{"formula": "Nb2Mo2Mn8InAlSn2", "sg": "P4/mmm, No. 123", "xc": "DFT-r2SCAN", "shear modulus G [GPa]": 52, "Young's modulus [GPa]": 136}
{"formula": "wurtzite BeS", "xc": "DFT-r2SCAN", "shear modulus G [GPa]": 69, "Young's modulus [GPa]": 167}
{"formula": "Mn4Fe3Ga2", "sg": "P-1, No. 2", "xc": "DFT-r2SCAN", "shear modulus G [GPa]": 44, "Young's modulus [GPa]": 116}
{"formula": "LiFe2NbO6", "sg": "Pbcn, No. 60", "xc": "DFT-r2SCAN", "shear modulus G [GPa]": 58, "Young's modulus [GPa]": 154}
{"formula": "Ba6In4NOF25", "sg": "Pm", "xc": "DFT-r2SCAN", "shear modulus G [GPa]": 20, "Young's modulus [GPa]": 54}
{"formula": "CsCuTeS3", "sg": "P213, No. 198", "xc": "r²SCAN+rVV10", "shear modulus G [GPa]": 4, "Young's modulus [GPa]": 10}
{"formula": "MnTi3N4", "sg": "Pm-3m", "xc": "DFT-PBEsol", "shear modulus G [GPa]": 184, "Young's modulus [GPa]": 454}
{"formula": "Li4Ca2MgSi2N6", "sg": "C2/m, No. 12", "xc": "DFT-r2SCAN", "shear modulus G [GPa]": 90, "Young's modulus [GPa]": 212}
{"formula": "TiTa3C4", "sg": "Pm-3m", "xc": "DFT-r2SCAN", "shear modulus G [GPa]": 235, "Young's modulus [GPa]": 568}
{"formula": "Fe2CoPt", "sg": "P4/mmm, No. 123", "xc": "DFT-r2SCAN", "shear modulus G [GPa]": 96, "Young's modulus [GPa]": 250}
{"formula": "CrWO4", "sg": "P-421m", "xc": "r²SCAN+U", "shear modulus G [GPa]": 120, "Young's modulus [GPa]": 308}
{"formula": "Ba5Fe8Ru2As10", "sg": "I4/m", "xc": "DFT-r2SCAN", "shear modulus G [GPa]": 30, "Young's modulus [GPa]": 77}
{"formula": "NaYCoWO6", "sg": "P21, No. 4", "xc": "r²SCAN+U", "shear modulus G [GPa]": 66, "Young's modulus [GPa]": 172}
{"formula": "NaSrAuHgAs2", "sg": "Pmma, No. 51", "xc": "r²SCAN+rVV10", "shear modulus G [GPa]": 23, "Young's modulus [GPa]": 60}
{"formula": "Co3F10", "sg": "P21, No. 4", "xc": "r²SCAN+U", "shear modulus G [GPa]": 26, "Young's modulus [GPa]": 56}
{"formula": "Mn2Ga5", "sg": "P4/mbm", "xc": "DFT-r2SCAN", "shear modulus G [GPa]": 60, "Young's modulus [GPa]": 145}
{"formula": "Co6CuP4", "sg": "P-6m2, No. 187", "xc": "DFT-r2SCAN", "shear modulus G [GPa]": 99, "Young's modulus [GPa]": 259}
{"formula": "Y4RuPt6Ge6", "sg": "Im-3m, No. 229", "xc": "DFT-r2SCAN", "shear modulus G [GPa]": 72, "Young's modulus [GPa]": 186}
{"formula": "FeNiSi", "sg": "Pnma", "xc": "DFT-r2SCAN", "shear modulus G [GPa]": 85, "Young's modulus [GPa]": 219}
{"formula": "CrTi2V2S6", "sg": "R-3", "xc": "DFT-r2SCAN", "shear modulus G [GPa]": 63, "Young's modulus [GPa]": 154}
{"formula": "Co2GaAs", "sg": "P-6m2, No. 187", "xc": "DFT-r2SCAN", "shear modulus G [GPa]": 60, "Young's modulus [GPa]": 160}
{"formula": "gamma′-Fe3NiN", "xc": "DFT-r2SCAN", "shear modulus G [GPa]": 58, "Young's modulus [GPa]": 158}
{"formula": "NbMnSb", "sg": "F-43m, No. 216", "xc": "DFT-r2SCAN", "shear modulus G [GPa]": 70, "Young's modulus [GPa]": 174}
{"formula": "Sc2NiPt2Si2", "sg": "Pbam, No. 55", "xc": "DFT-r2SCAN", "shear modulus G [GPa]": 101, "Young's modulus [GPa]": 254}